{"formula": "Cu4Tl3InTe8 (copper thallium indium telluride)", "sg": "#5", "xc": "SOGGA", "remark": "doubtful: it includes the strain energy of another functional's geometry", "energy of mixing from CuInTe2 and CuTlTe2 in the I-42d structure [meV/atom]": 0.588}